formula  case  method  remark  result
rearranged amorphous Si₃N₄ with F and NH  one impact of a neutral 50 eV Ar atom, 0° off-normal, 0 K slab, initial line of flight 0.33 Å from H (z = 1.0 Å) and 0.78 Å from N (z = 1.8 Å), depth z positive into the slab from the outermost host atom  r2SCAN molecular dynamics  one trajectory, not a mean; a learned potential made the glass  potential energy change at 0.8 fs -0.03 eV; potential energy change at 5 fs 0.07 eV; potential energy change at 9.2 fs 1.13 eV; potential energy change at 13.5 fs 6.39 eV; potential energy change at 16.9 fs 11.43 eV; potential energy change at 18.4 fs 13.50 eV
initially clean W(110) with 4.7 H atoms added per nm²  recoil ejection of WH from the surface, collective kick of the WH unit (shared ligands in) along the surface normal, outward, 10 W–W, 1 W–H and 2 H–W bonds to the surface, W at −1.11 Å relative to the highest atom, 0.85 nm² cell, 0 K, one 11.4 eV trajectory  r2SCAN molecular dynamics  -  potential energy change at 164.76 fs 9.95 eV; potential energy change at 217.18 fs 10.10 eV; potential energy change at 277.25 fs 10.21 eV